Simulation summary

Formula, System, Theory, Remark, Result
otherwise unpassivated InSb(110) surface, "reaction AsH3(g) + Cl* → AsH2* + HCl(g) (exchange with a surface group; the molecule's H atom bonds to the surface group's Cl atom, and the rest of the molecule stays on the surface) at a surface In atom, H bonded to a neighbouring Sb, A = 1.80 nm² per cell", r2SCAN+rVV10, -, "R(H-Cl) in the transition-state geometry, new bond 1.52 Å; d(As–H) at the TS (bond cleaved) 1.94 Å; d(In–Cl) at the TS (bond cleaved) 2.92 Å; minimum possible magnitude of the imaginary frequency at the saddle point 580 cm^-1"
otherwise clean GaAs(001) with the c(4×4)α reconstruction, "reaction H2(g) + Cl* → H* + HCl(g) (exchange with a surface group; the molecule's H atom bonds to the surface group's Cl atom, and the rest of the molecule stays on the surface) at a surface Ga atom, H-capped neighbouring As, middle dimer of the block, lateral cell 1.28 nm²", r2SCAN+rVV10, -, "R(H-Cl) in the transition-state geometry, new bond 1.54 Å; TS bond length of the H–H bond that is cleaved 1.10 Å; d(Ga–Cl) at the TS (bond cleaved) 2.50 Å; minimum possible magnitude of the imaginary frequency at the saddle point 884 cm^-1"
"silanol-terminated SiO2(101) in the α-cristobalite structure, αOH = 4.9 OH/nm² (single silanols only)", "reaction O-WCl4* + NH3 → O-WCl3(NH2)* + HCl (co-reactant's ligand exchange; following O-H* + WCl5 → O-WCl4* + HCl; the grafted W is bonded to one O and one OH of the surface), 1.63 nm² surface cell", r2SCAN+rVV10, the saddle may be that of another motion, "R(H-Cl) in the transition-state geometry, new bond 1.31 Å; R(W-N) in the transition-state geometry, new bond 1.94 Å; d(N–H) at the TS (bond cleaved) 1.97 Å; d(W–Cl) at the TS (bond cleaved) 4.46 Å; minimum possible magnitude of the imaginary frequency at the saddle point 145 cm^-1"
hydroxylated rutile SnO2(110) with 4.7 terminal OH and 4.7 μ-OH per nm², "reaction O-H* + GaCl3 → O-GaCl2* + HCl (first ligand exchange), 1.29 nm² surface cell", r2SCAN+rVV10, sensitive to the slab's thickness, "R(H-Cl) in the transition-state geometry, new bond 1.47 Å; R(Ga-O) in the transition-state geometry, new bond 1.85 Å; d(O–H) at the TS (bond cleaved) 1.30 Å; d(Ga–Cl) at the TS (bond cleaved) 2.87 Å; minimum possible magnitude of the imaginary frequency at the saddle point 374 cm^-1"